First-principles data

crystal & space group & system & functional & result \\
\hline
wurtzite HgSe & - & start: HSE06 & G0W0@HSE06 with spin-orbit coupling & G0W0 class margin 0.04 eV; signed inversion gap at the G0W0 level (negative when bands are inverted) -0.27 eV \\
PtHfSi & No. 62 & start: HSE06 & G0W0@HSE06 with spin-orbit coupling & G0W0 class margin 1.12 eV; signed inversion gap at the G0W0 level (negative when bands are inverted) -1.12 eV; persistent inversion energy in the single-shot GW approximation -1.12 eV \\
Bi$_{2}$Ge$_{2}$Se$_{5}$ & No. 164 & start: HSE06 & G0W0@HSE06 with spin-orbit coupling & G0W0 class margin 0.42 eV; signed inversion gap at the G0W0 level (negative when bands are inverted) 0.42 eV \\